First-principles data

Q: What does r2SCAN+rVV10 give for HfO2 (Pca2₁) doped with Ti at 12.5% of the cation sublattice ((001) film, in-plane biaxial strain -2%, a single quasi-random Hf28Ti4O64 configuration) (remark: not checked against measurements)?
A: The direction-averaged clamped-strain static permittivity is 22.5, the film k value (static, out-of-plane, fixed strain) is 23.5, the ε_∞ (mean) is 5.03, the low-frequency dielectric constant along [100], the long axis, at constant strain is 20.3, the b-axis static k value at fixed strain is 23.8 and the static k value along the polar c axis at fixed strain is 23.5.

Task: estimate the DFT (r2SCAN) result for an O atom (bonded to 1 In and 2 Zn; 2.70 Å from the defect) at an O vacancy (charge 0; the missing O was bonded to 1 In, 1 Ga and 1 Zn; nearest metals Zn at 1.3 Å, Ga at 2.0 Å, In at 2.4 Å, Ga at 3.2 Å and Ga at 3.5 Å) in amorphous phase of InGaZnO4 (270 K/ps quench) (remark: not checked against measurements; a learned potential made the glass; with the core hole its sign may differ).
Answer: initial-state O 1s core-level binding energy shift relative to the O average in the defect-free film -0.49 eV and initial-state O 1s core-level shift (CLS) from the same atom's binding energy in the pristine structure 0.36 eV

Task: estimate the LC-ωPBE-D3(BJ)/SMD//B3LYP-D4 with no outer waters result for the aqueous conversion of [In(C6H5O2)(H2O)5]²⁺ (octahedral, singlet, ligand bound by 1 phenolic O, protonated at phenolic O) to [In(C6H5O2)(H2O)4]²⁺ (octahedral, singlet, ligand bound by 1 phenolic O and 1 phenolic OH, protonated at coordinated phenolic O) (balanced by liquid water; ligand, in any protonation state: catecholate) (remark: not checked against measurements).
Answer: standard Gibbs energy change (ΔG°, 25 °C) -9.8 kJ mol⁻¹

Q: What does ωB97M-V//ωB97X-D3(BJ) give for the gas-phase dissociative ionization e⁻ + GaF3(thf) → GaF3 + THF⁺ + 2 e⁻ (thf: tetrahydrofuran) (remark: not checked against measurements)?
A: The thermodynamic threshold energy at 0 K is 10.65 eV.